Within r2SCAN+rVV10 shifted to the HSE06 gap, Ga4Te3 (Pnnm) is found to have a theoretical onset above band gap of 0.08 eV, an onset of direct absorption at 10 per μm of 1.49 eV, a direct absorption at 589 nm of 23 per μm and an efficiency of an ideal solar cell 0.5 μm thick by direct absorption of 16.6 %.

V3O10As (P-4m2) was studied in r2SCAN+rVV10, where its elastic constant (C11) equals 232 GPa, its elastic constant (C12) equals 77.2 GPa, its elastic constant (C13) equals 35.1 GPa, its elastic constant (C33) equals 47.7 GPa, its elastic constant (C44) equals 27.0 GPa and its elastic constant (C66) equals 58.9 GPa.